Calculations on Co3NiSi8 (C2/m) (+3% biaxial strain in the (100) plane) with GGA-PBEsol yield a longest distance from Co to its first shell of neighbours of 2.353 Å and a strain normal to the (100) plane of -1.860 %.
Calculations on MnCoNi2 (Pmmm) (-0.75% uniaxial strain along [010]) with GGA-PBE yield a longest distance from Co to its first shell of neighbours of 2.565 Å and a mean transverse strain of 0.309 %.
Calculations on Ni2CoFe (Pmma) ((001) biaxial strain, ε = -0.8%) with GGA-PBEsol yield a longest distance from Co to its first shell of neighbours of 2.482 Å and a strain normal to the (001) plane of 0.574 %.
Calculations on Co4Ru2MoW (Amm2) ((001) biaxial strain, ε = +3%) with GGA-PBEsol yield a longest distance from Co to its first shell of neighbours of 2.699 Å and a strain normal to the (001) plane of -1.997 %.
Calculations on CoFe3 (Cmmm) ([001] axis strained uniaxially by +1.5%) with DFT-LDA yield a longest distance from Co to its first shell of neighbours of 2.397 Å and a mean transverse strain of -0.393 %.